Computed values

We ran r2SCAN+rVV10 on a slab model of the orthorhombic Pca21 HfO2 (011) surface (free-standing, 12 cation layers) (c as the polar axis, unpassivated) (remark: not checked against measurements; it may have no barrier to the lower form; only metastable) and found that its ECoN in cation layer 1 (numbered from the positive face of the polarization) is 5.3 and its ECoN in cation layer 2 (numbered from the positive face of the polarization) is 6.7. When a free-standing (101) film of 8 cation layers cut from monoclinic (P21/c) Hf0.5Zr0.5O2 (Hf and Zr in alternate planes, with 3 H2O taken up on each face per 41 Å² cell) is calculated with r2SCAN+rVV10 (remark: not checked against measurements), the CN_eff (cation layer 1 from the surface, two-face average) is 6.3, the CN_eff (cation layer 2 from the surface, two-face average) is 6.65, the CN_eff (cation layer 3 from the surface, two-face average) is 6.7 and the CN_eff (cation layer 4 from the surface, two-face average) is 6.7. We ran r2SCAN+rVV10 on a free-standing (100) film of body-centred-tetragonal GaN, space group P42/mnm, 6 cation layers thick (indexed with a = 5.5 Å, b = 5.5 Å, c = 3.2 Å, (2×1) slab, each surface with 4 adsorbed H2O per 35 Å²) (remark: not checked against measurements) and found that its CN_eff (cation layer 1 from the surface, two-face average) is 4.1, its CN_eff (cation layer 2 from the surface, two-face average) is 3.9 and its CN_eff (cation layer 3 from the surface, two-face average) is 4.0.